First-principles data

compound & case & method & remark & log10 of the net rate per site in s⁻¹, ignoring competing reactions (150 °C) & log10 of the net rate per site in s⁻¹, ignoring competing reactions (250 °C) & log10 of the net rate per site in s⁻¹, ignoring competing reactions (350 °C) & log10 of the net rate per site in s⁻¹, ignoring competing reactions (450 °C) \\
\hline
methylated amorphous SiO2 (a model of SiOCH), with 2.8 Si-CH3 and 1.4 OH per nm² & reaction O-H* + Mo(PhEt)2 → O-Mo(PhEt)(PhEt·H)* (Mo(PhEt)2 = bis(ethylbenzene)molybdenum), 1.45 nm² cell, gas at 10 Pa & transition-state theory on r2SCAN+rVV10 & this method missed its lab check on sticking probabilities; a lower path may exist; one patch of a glass that a learned potential made; the product can fall back, so it assumes a further step that takes 1 s; the saddle may be that of another motion; the slab may have a lower form & -10.0 & -11.0 & -11.7 & -12.2 \\